DFT results

With DFT (r2SCAN), we obtain for NaGdHgF6 (space group P3) a magnetic moment per atom of 0.8 Bohr magnetons per atom.
Calculations on La3AgSn3 (space group C2/m, monoclinic) with DFT (r2SCAN) yield a 5s orbital population per Sn atom (occupied states) of 1.4, an occupied Sn 5s band center relative to the Fermi level of -7.36 eV, a 5p orbital population per Sn atom (occupied states) of 2.9 and an occupied Sn 5p band center relative to the Fermi level of -2.04 eV.
Calculations on Cu2Al3 (space group R-3m, rhombohedral) with DFT (r2SCAN) yield an average Cu Bader charge of -1.25 e and an average Al Bader charge of 0.83 e.
Calculations on Zr2Ir6B (space group Fm-3m, cubic) with DFT (r2SCAN) yield a 4d orbital population per Zr atom (occupied states) of 2.9, an occupied Zr 4d band center relative to the Fermi level of -3.62 eV, a 5d orbital population per Ir atom (occupied states) of 7.9, an occupied Ir 5d band center relative to the Fermi level of -3.61 eV, a 2p orbital population per B atom (occupied states) of 2.6 and an occupied B 2p band center relative to the Fermi level of -5.98 eV.
Calculations on LuCuO2 (space group R-3m, rhombohedral) with hybrid DFT (HSE06) yield a computed minimum vertical gap between the valence and conduction bands of 4.08 eV and a computed Eg^SOC of 3.89 eV.
With r2SCAN+rVV10, we obtain for C22H13F (space group P21, monoclinic) an electron effective mass for density of states calculations of 4.2 m_e, an effective conduction band density of states (300 K) of 2.2e+20 per cm³, a CB1–CB2 separation of 0.05 eV, a mh* of 7.6 m_e, a hole density-of-states effective mass of 9.5 m_e and a valence band effective density of states Nv at 300 K of 7.4e+20 per cm³.
With DFT (r2SCAN), we obtain for MgZr(PO4)2·4H2O (space group P-1, triclinic) a 4d orbital population per Zr atom (occupied states) of 1.7, a zirconium 4d band centre (filled states only, valence band top at zero) of -3.76 eV, a 1s orbital population per H atom (occupied states) of 0.4, a hydrogen 1s band centre (filled states only, valence band top at zero) of -6.87 eV, a 3p orbital population per P atom (occupied states) of 1.0 and a phosphorus 3p band centre (filled states only, valence band top at zero) of -4.76 eV.
Calculations on Ca4RuIn (space group C2/c) with DFT (r2SCAN) yield a ρλ along the worst axis of 85.1 ×10⁻¹⁶ Ω m².
Calculations on K6Pd3Br4Cl8 (space group Amm2, orthorhombic) with r2SCAN+rVV10 yield an atomic volume of 29 Å^3/atom.
Calculations on SrCa3Hf4O12 (space group Pm, monoclinic) with DFT (r2SCAN) yield a computed minimum vertical gap between the valence and conduction bands of 4.97 eV and a computed Eg^SOC of 4.89 eV.
With DFT (r2SCAN), we obtain for Sc11Pd4Ag9 (space group Cmmm, orthorhombic) a ρλ along the worst axis of 18.6 ×10⁻¹⁶ Ω m².
With r2SCAN shifted to the HSE06 gap, we obtain for Sr6HfO8 (space group Fm-3m, cubic) a refractive index in the long-wavelength limit of 1.81, an electronic part of the relative permittivity (εel) of 3.26, a real refractive index (589 nm) of 1.84, an Abbe coefficient of 39, a direct absorption edge (α = 1 μm⁻¹) of 5.13 eV and a computed energy difference ΔE (absorption onset minus band gap) of 0.01 eV.
With r2SCAN+rVV10, we obtain for TlInSnBr6 (space group P312, trigonal) an electron mass m* in the basal (ab) plane of 0.83 m_e and a c-axis electron effective mass of 0.70 m_e.
Calculations on FrTbZnSe3 (space group Cmcm) with r2SCAN+rVV10 yield a dNN(Zn–Se) of 2.43 Å, a dNN(Tb–Se) of 2.86 Å and a dNN(Fr–Se) of 3.67 Å.
With DFT (r2SCAN), we obtain for YAu4Zn6 (space group P-6m2, hexagonal) a plasma energy ħω_p of 5.64 eV, a root mean square (RMS) electron velocity on the Fermi surface of 7.62 ×10⁵ m/s, a resistivity–mean free path product (ρλ) of 12.5 ×10⁻¹⁶ Ω m², an ωp,min of 4.79 eV, a ħω_p (max) of 7.04 eV and a product of bulk resistivity and mean free path (ρ0λ) along the optimal axis of 8.59 ×10⁻¹⁶ Ω m².
With DFT (r2SCAN), we obtain for PdPtB (space group P2/m) a real part of the relative permittivity at 633 nm of 6.2 and an ε″(633 nm) of 18.
Calculations on Na2CeTbSe4 (space group P2/m, monoclinic) with r2SCAN+rVV10 yield a hole mass along the b-axis of 20 m_e.
Calculations on CuC6N2H4SCl (space group Ima2) with r2SCAN+rVV10 yield a 1s orbital population per H atom (occupied states) of 0.7, a hydrogen 1s band centre (filled states only, valence band top at zero) of -6.79 eV, a 3p orbital population per S atom (occupied states) of 3.2, a sulfur 3p band centre (filled states only, valence band top at zero) of -5.45 eV, a 3p orbital population per Cl atom (occupied states) of 5.7 and a chlorine 3p band centre (filled states only, valence band top at zero) of -2.92 eV.
With DFT (r2SCAN), we obtain for BaAuInSn2 (space group Imm2) an enthalpy of formation of -0.6 eV/atom.
Calculations on Sn2Te2Se (space group R-3m) with r2SCAN+rVV10 yield an average imaginary part of the interband relative permittivity (800–2500 nm) of 18.
Calculations on ScZr2Ni4Ge2Si2 (space group Immm, orthorhombic) with DFT (r2SCAN) yield a magnitude of CQ(Zr) of 21.4 MHz, a frequency of the uppermost Zr NQR line of 5.92 MHz, a nickel electric field gradient (Vzz) of 1.57 ×10²¹ V/m², an asymmetry parameter of the electric field gradient at Ni of 0.66, a magnitude of CQ(Ni) of 6.17 MHz and a frequency of the uppermost Ni NQR line of 3.30 MHz.
With DFT (r2SCAN), we obtain for the 121Sb Mössbauer spectrum of LiSc2SbO6 (space group R3, rhombohedral) a Sb isomer shift relative to InSb of 8.00 mm/s, an electric quadrupole interaction parameter eQV_zz for antimony of -0.51 mm/s, an antimony electric field gradient (Vzz) of 1.16 ×10²¹ V/m² and an asymmetry parameter of the electric field gradient at Sb of 0.00.
With r2SCAN+rVV10, we obtain for RbK2TaTe4 (space group I-42m) a tellurium electric field gradient (Vzz) of 3.41 ×10²¹ V/m² and an asymmetry parameter of the electric field gradient at Te of 0.05.
Calculations on ZrTi2NiPd3As4 (space group Pm, monoclinic) with DFT (r2SCAN) yield a 4d orbital population per Pd atom (occupied states) of 9.2, an occupied Pd 4d band center relative to the Fermi level of -3.90 eV, a 4s orbital population per As atom (occupied states) of 1.6, an occupied As 4s band center relative to the Fermi level of -12.07 eV, a 4p orbital population per As atom (occupied states) of 3.8 and an occupied As 4p band center relative to the Fermi level of -4.18 eV.